Computed values

[DFT-PBEsol] delta′-NbN in P63/mmc (remark: without LO-TO splitting): highest optical phonon frequency at Γ = 661 1/cm